V4Al5 (I4/mmm) was studied in DFT-PBEsol, where its lattice constant a equals 8.458 Å, its lattice constant c equals 3.548 Å, its density equals 4.432 g/cm³, its mean distance to the nearest neighbour equals 2.640 Å and its mean distance from V to its 12 nearest neighbours equals 2.712 Å.
Within DFT-PBEsol, a Zn substitutional on Cu (Zn_{Cu}) in MgPd2Cu (C2/m, #12) (1 in 8) is found to have a lattice constant a of 5.875 Å, a lattice constant b of 5.881 Å, a lattice constant c of 7.148 Å, a mean distance from the doped site to its 14 nearest neighbours of 2.819 Å and a change in volume per atom of 0.346 %.
A Ru substitutional on Co (Ru_{Co}) in CoPt9Pd2 (P4/mmm, #123) (1 in 4) was studied in DFT (r2SCAN) (remark: not the ground state), where its lattice constant a equals 3.909 Å, its lattice constant c equals 11.77 Å, its mean distance from the doped site to its 12 nearest neighbours equals 2.748 Å and its change in volume per atom equals 0.344 %.
Within hybrid DFT (HSE06), a Li substitutional on Nb (Li_{Nb}) in wolframite-type scandium niobate (1 in 4) is found to have a lattice constant a of 4.801 Å, a lattice constant b of 5.779 Å, a lattice constant c of 5.164 Å, a mean distance from the doped site to its 6 nearest neighbours of 2.172 Å and a change in volume per atom of 2.942 %.